Task: estimate the HISS result for Fe replacing Ni in cubic Ni₄AgIn (F4̄3m) (1 in 16).
Answer: density of states within about 0.4 eV of the Fermi level 0.263 states/eV per atom, spin polarisation near the Fermi level -15.05 %, net spin moment of the cell 14.36 μB and largest spin moment on one atom 3.258 μB

Q: What does HSE12s give for rhombohedral Hf₂Ti₃Rh (R3̄m)?
A: The density of states within about 0.4 eV of the Fermi level is 1.077 states/eV per atom.